amorphous ternary oxide containing gallium and zinc in a mole ratio of 2 to 1, Ga atom (bonded to 4 O; 3.03 Å from the defect) at interstitial H (charge -1; as a hydroxyl; nearest metals Ga at 2.4 Å, Zn at 2.4 Å, Zn at 2.5 Å, Ga at 3.0 Å and Ga at 3.4 Å) by r2SCAN (remark: not checked against measurements; a learned potential made the glass; metals trap two of the electrons; includes a lasting rearrangement of the glass; without the cell's charged background, about 0.2 eV higher per unit of positive charge; with the core hole its sign may differ) -> Ga 1s BE shift (initial state only) vs. mean Ga BE of the defect-free film 0.09 eV, Ga 1s binding energy shift without final-state effects, relative to the same atom in the absence of the defect 0.12 eV
aqueous-phase reaction in which the HO2⁻ anion oxidizes the Si-H bond of a Si(SiH3)3-H cluster used to model silicon, etchant conc. 1 M, multistep oxidation, 0 extra explicit H2O by r2SCAN-D4/SMD//B3LYP-D4 (remark: this method missed its lab check; B3LYP-D4 and ωB97M-V disagree, so the saddle may be misplaced; with so few waters the barrier may be far off) -> largest free energy barrier at 25 °C measured from the reactants or any preceding minimum 23.8 kJ mol⁻¹, base-10 logarithm of the per-bond Eyring rate in s⁻¹ at 25 °C and an etchant concentration of 1 mol L⁻¹ 8.6
HfZrO4 [Pc], C on O's site next to N on O's site, polar orthorhombic phase, Hf and Zr in alternate (001) planes, charge +3, at a 4-fold site of O and a 3-fold site of O, C1 symmetry, local vibrational mode: the 3rd highest of 3 by RPBE at r2SCAN's lattice (remark: its lab check passed, but had no case like this; the structure may be metastable in r2SCAN; may lie within the host's longitudinal optical band) -> ν_harm 799 cm-1
β-Si3N4(0001) with 6.0 NH2/nm² and 6.0 NH/nm², gain peak (mostly the N-H stretch of weakly hydrogen-bonded NH bonded to two Si) in the infrared difference spectrum (after less before, reacting groups only, field normal to the surface, 20 cm-1 line width) of the step N-HfCl3* + N2H4 → N-HfCl2(NHNH2)* + HCl (earlier: HfCl4 binds at N-H and loses Cl as HCl), 1.5 nm² surface cell by r2SCAN+rVV10 (remark: not checked against measurements; the product may have lower forms) -> gain in integrated IR intensity per cell, taken as that of one line of matching height 24 km/mol
clean Ru(0001) surface, band of the C-C stretch of CH bonded to two C (mixed with the bend of CH bonded to two C and Ru; C-C stretch of CH bonded to two C and Ru; one mode per cell) at the reacting site before the step C5H5* + H* → CpH (earlier: CpH dissociates at a bond to H), 1.0 nm² surface cell by PBEsol (remark: not checked against measurements) -> IR band intensity per simulation cell (electric field along the surface normal) 0.0 km/mol
β-SiC, H interstitial next to a H interstitial, 3C polytype, charge 0, Cs symmetry, local vibrational mode: the 2nd highest of 5, mainly a stretch of Si-H by r2SCAN -> fraction of the mode's kinetic energy on the defect H atom nearest to Si 0.97, mode KE fraction on one Si (1.47 Å from defect H) 0.02, angle between ⟨111⟩ and the displacement of the defect H atom closest to Si 0 degrees
α-cristobalite SiO2 (101) with silanol number α_OH = 4.9 nm⁻² (single silanols), C atom (in C6H18HfN3OZn; bonded to 3 H and N; one of 6 alike) of the adsorbed product of the step Zn-O-H* + Hf(NMe2)4 → Zn-O-Hf(NMe2)3* + HNMe2 (earlier: ZnMe2 binds at O-H and loses Me as CH4, then H2O replaces the grafted group's Me with OH, releasing CH4), adsorption density 0.61 nm⁻² by PBEsol ΔSCF on r2SCAN+rVV10 geometries (remark: not checked against measurements; the product may have lower forms) -> C 1s binding-energy shift relative to gas-phase Hf(NMe2)4 (C bonded to 3 H and N), averaged over 8 atoms of this kind 0.61 eV
indium vacancy near the interface between Al2O3 and As-terminated In0.5Ga0.5As(001), depth 8.4 Å in In0.5Ga0.5As from interface 2, the lower (001) In0.5Ga0.5As face, As-terminated, in contact with Al2O3, bonded to 4 As by r2SCAN (remark: one site in one model; the defect moves or rebonds away from this site; not converged with the cell's size; the same calculation in HSE06 missed its lab check) -> effective correlation energy U_eff at charge state +2 -0.41 eV, effective correlation energy U_eff at charge state +1 0.79 eV